formula & space group & functional & cell volume per atom [Å³/atom] \\
\hline
orthorhombic Hg$_2$ZnTe$_2$Se & Imm2 & DFT (r2SCAN) & 30.8 \\
triclinic K$_{10}$Sn(PO$_4$)$_4$ & P1 & r2SCAN+rVV10 & 16.6 \\
TiVC2 & Fd-3m & DFT (r2SCAN) & 9.5 \\
Re3Ru2OsB9 & P3m1 & DFT (r2SCAN) & 9.5 \\